PBEsol run on GeHf2N4 (P2_1/m), under 5 GPa pressure finished: lattice parameter a = 8.480 Å, unit-cell parameter b = 3.322 Å, cell parameter along the c axis = 7.764 Å, theoretical density = 8.247 g/cm³, avg. NN distance r_NN = 1.928 Å, avg. NN distance at the Hf site (4 neighbors) = 2.039 Å
optB88-vdW run on Re4S5Se3 (Pm), -4.5% biaxial strain in the (001) plane finished: theoretical band-gap energy = 0.0 eV